1. Ge5SiN8 in Pm, +2% biaxial strain in the (100) plane: rev-vdW-DF2 directionally averaged hole effective mass (harmonic mean) 1.411 mₑ
2. In<sub>2</sub>B<sub>3</sub>N<sub>3</sub>P<sub>2</sub> in Cm, no. 8, at 5 GPa: r²SCAN directionally averaged hole effective mass (harmonic mean) 0.642 mₑ
3. ZrGeO<sub>4</sub> in Pmn2<sub>1</sub>, no. 31: PBE directionally averaged hole effective mass (harmonic mean) 1.887 mₑ
4. ScTaO<sub>4</sub> in P-4m2, no. 115: PBE directionally averaged hole effective mass (harmonic mean) 1.179 mₑ